* tin monoarsenide (SnAs), P_As in a sheet, 1 in 18: mBEEF (remark: doubtful: it includes the strain energy of another functional's geometry) substitution energy 0.23 eV
* K₂PbZrSe₄ (space group P2/m), As_Se (6-fold site), 1 in 16: DFT (r2SCAN) (remark: doubtful) substitution energy 1.94 eV
* ordered SrMg₀.₂₅Zn₀.₇₅ (space group Pmm2), Ca_Sr (next to 7 Zn), 1 in 16: hybrid DFT (HSE06) substitution energy -0.01 eV
* MgZrPtPd (space group F4̄3m), In_Mg, 1 in 8: hybrid DFT (HSE06) substitution energy 0.04 eV
* CuAlSSe (space group I2₁2₁2₁), Ge_Al, 1 in 8: r²SCAN+rVV10 substitution energy 2.92 eV
* ZrTiTa2Si8 (space group Pmm2), Nb substituting for Ta (site 2 of 2), 1 in 8: DFT-PBEsol substitution energy -0.39 eV
* TiTaC (space group R3m), Zr substituting for Ta (site 1 of 2), 1 in 8: hybrid DFT (HSE06) substitution energy 0.02 eV
* Na₃GaI₄ (space group I4/mmm), Zn_Ga, 1 in 4: DFT-PBEsol (remark: doubtful) substitution energy 0.94 eV